{"formula": "HfZrO4", "sg": "Pc", "case": "Si–Si defect pair (Si_Hf–Si_Hf), polar orthorhombic phase, Hf and Zr in alternate (001) planes, charge +1, spin 1/2, about C1 symmetry, nucleus: Zr with 7 O at 2.09 to 2.29 Å, 3.7 Å from the atom with the most spin", "xc": "DD-PBE0 on HSE06 geometries", "remark": "a lower, rearranged state exists", "quadrupole interaction constant eQV_zz/h for zirconium-91 [MHz]": 33.0, "net unpaired spin inside the atomic Voronoi polyhedron [electrons]": 0.000}
{"formula": "monoclinic ZrO2", "sg": "P21/c", "case": "Si–Nb defect pair (Si_Zr–Nb_Zr), charge 0, spin 1/2, about C1 symmetry, nucleus: Zr with 7 O at 2.03 to 2.36 Å, 3.5 Å from the atom with the most spin", "xc": "r2SCAN on HSE06 geometries", "remark": "not checked against measurements", "quadrupole interaction constant eQV_zz/h for zirconium-91 [MHz]": -51.3}